Computed values

We ran DFT-PBEsol on the band of the bend of OH bonded to Si (the lower in wavenumber of 2 such; one mode per cell) at the reacting site after the step O-Ru(C5H5)* + H2O + H2O → O-Ru(OH)* + CpH + H2O (earlier: RuCp2 binds at O-H and loses Cp as CpH) on α-cristobalite SiO2(101) with 4.9 single silanols per nm² (1.6 nm² cell) (remark: not checked against measurements; the product may have lower forms) and found that its absolute IR intensity A per cell (E-field perpendicular to the surface) is 12 km/mol.